Simulation summary

compound  space group  theory  result
TaVMoRu  P4mm, no. 99  r2SCAN  width of the energy range where the principal components of Re ε differ in sign 0.00 eV; average interband ε₂ between 800 and 2500 nm 52
BaHfIr  P4/nmm, no. 129  r2SCAN  average Ba Bader charge 1.07 e; average Hf Bader charge 1.46 e; average Ir Bader charge -2.53 e
TlCaYCl6  P-31c, no. 163  r2SCAN+rVV10  conduction-band effective mass parallel to the ab plane 2.2 m_0; electron effective mass me* along the c direction 1.4 m_0
LaTl5Po4  C2/m, no. 12  r2SCAN+rVV10  calculated direct band gap with SOC 0.66 eV
C14H7NaO8  P-1, no. 2  r2SCAN+rVV10  electron effective mass at 25° from [1−11] 2.7 m_0; electron effective mass me* at 15° from c 6.4 m_0; me* at 15° from the (010) plane normal 6.5 m_0
Y4Co7Si6  Im-3m, no. 229  r2SCAN  mean atoms-in-molecules (AIM) basin volume for Y 13.6 Å³; mean atoms-in-molecules (AIM) basin volume for Co 14.3 Å³; mean atoms-in-molecules (AIM) basin volume for Si 17.0 Å³
NiAlAtO6  P42nm  r2SCAN+U shifted to the HSE06 gap  calculated optical absorption onset relative to Eg 0.33 eV; direct optical absorption onset E_onset at 10 μm⁻¹ 1.92 eV; optical absorption coefficient for vertical transitions at a wavelength of 589 nm 21 per μm; η_max of an ideal 0.5 μm thick solar cell (direct transitions only) 22.7 %
Ni9PtGe2  P4/mmm, no. 123  r2SCAN  Ni 3d partial density of states at the Fermi level per eV per Ni atom 1.25; Pt 5d partial density of states at the Fermi level per eV per Pt atom 1.32; Ge 4s partial density of states at the Fermi level per eV per Ge atom 0.051; Ge 4p partial density of states at the Fermi level per eV per Ge atom 0.18